DFT results

Calculations on Zr substituting for Hf in Hf4InSn (P4/mcc) (1 in 16) with GGA-PBEsol yield a D(E) averaged from about 0.4 eV below to about 0.4 eV above E_F of 0.758 states/eV per atom.
With GGA-PBEsol, we obtain for Ni4Au3In2 (C2/m) a volume per atom of 15 Å³/atom.
Calculations on TaPt₄ (I4/m, #87) with r²SCAN-L yield a volume per atom of 16 Å³/atom.
Calculations on Ti₂Si₂MoC₅ (R3m, #160) with HSE12s yield a D(E) averaged from about 0.4 eV below to about 0.4 eV above E_F of 0.249 states/eV per atom.
With r²SCAN, we obtain for the Fe₇Ni₂ (0001) surface (P-3m1, #164) (thickness t = 21.9 Å) a surface energy σ of 2.9 J/m^2.
Calculations on Fe₄CoGa (P4/mmm, #123) with GGA-PBEsol yield a formation energy from the elements of -0.1 eV/atom.
Calculations on Sb substituting for S (next to 5 Cd and 1 Sn) in Cd3SnS4 (P4/mmm) (1 in 16) with HSE yield a substitutional energy of 1.7 eV.
With SevenNet-l3i5 (machine-learned potential), we obtain for HfV2B6 (P6/mmm) a volume per atom of 9 Å³/atom.
With r²SCAN, we obtain for a sheet of GaSe2 a CBM depth below vacuum of 3.9 eV.
With MACE-MPA-0 (machine-learned potential), we obtain for CoPtNi₃ (I4mm, #107) a stiffness matrix element C44 of 122.3 GPa, an isotropic Poisson ratio (VRH) of 0.310, a v_L (polycrystal) of 5.374 km/s, a transverse acoustic velocity v_T in polycrystalline form of 2.822 km/s and a Debye temperature from elastic constants of 408.9 K.
Calculations on the (11-20) surface of ScZrP2 (R-3m) (9.2 Å film) with HSE yield a computed energy gap of 0.0 eV.
With HSEsol, we obtain for neutral interstitial Se in Ta₂TiPt₂Se₁₀ (P1, #1) (supercell size: 30 atoms) a D(E) averaged from about 0.4 eV below to about 0.4 eV above E_F of 0.234 states/eV per atom.